Computed values

bridgmanite (MgSiO3) in Pnma, no. 62, C incorporated on the O sublattice (4-fold site), sublattice concentration 1/24
functional: vdW-DF2
remark: doubtful
calculated max. energy gap near EF: 2.716 eV
experimental value: undoped MgSiO3 (enstatite, Pbca): band gap 8.8 eV (300 K, normal-incidence specular reflectance)

Sb4O5Cl2 in P21/c, no. 14, Se incorporated on the Cl sublattice, sublattice concentration 1/8
functional: DFT (PBEsol)
substitutional energy: 2.32 eV